Simulation summary

The (001) surface plane of orthorhombic Ni3SnGe [Pnma] was studied in RPBE, where its DFT (RPBE) adsorption energy for H* equals -0.48 eV, its DFT (RPBE) adsorption energy for Cl* equals -0.73 eV and its RPBE adsorption energy difference E_ads(H) − E_ads(Cl) equals 0.25 eV.
Within r²SCAN+rVV10, hexagonal LiRa2BiSe [P6_3/mmc] is found to have a heat of formation of -1.46 eV per atom.
Within r²SCAN, monoclinic ZnGa2SnN4 [Pc] is found to have a heat of formation of -0.37 eV per atom.
monoclinic Cu2CdSnSe2S2 [C2] was studied in a search for surface states (r²SCAN), where its calculated extent of unoccupied surface states into the band gap equals 0.00 eV, its calculated in-gap extent of occupied surface states above the bulk VBM equals 0.00 eV and its calculated portion of the bandgap spanned by surface states equals 0.00 eV.
tetragonal ZrPt [P4/nmm] was studied in r²SCAN, where its volumetric mass density equals 12.32 g/cc, its decomposition energy (negative if stable) equals 275 meV atom⁻¹, its E_coh equals 6.62 eV per atom and its DOS at the Fermi level equals 0.58 per eV per atom.
VAlB4 [Cmcm] was studied in r²SCAN, where its calculated Eg equals 0.00 eV.
Within a fit to the RPA's screening (on r²SCAN's bands), orthorhombic CuAl3PN5 [C222_1] is found to have an inverse screening length μ of 1.42 Å⁻¹.
monoclinic HfNTe [C2/m] was studied in r²SCAN, where its heat of formation equals -1.34 eV per atom.
The (010) surface plane of orthorhombic Ni2PtGa3 [Cmmm] (non-spin-polarized) was studied in GGA-PBEsol, where its E_surf equals 1.61 J m-2.
Within r²SCAN, rhombohedral Cd4S7 [R3] is found to have a total magnetic moment per atom of 0.00 Bohr magnetons per atom.
full-Heusler Fe2TiSn was studied in r²SCAN, where its volumetric mass density equals 8.01 g/cc, its decomposition energy (negative if stable) equals 69 meV atom⁻¹, its E_coh equals 4.43 eV per atom and its DOS at the Fermi level equals 0.55 per eV per atom.
Within r²SCAN+U+rVV10, CuGeO3 [P-62m] is found to have a heat of formation of -1.41 eV per atom.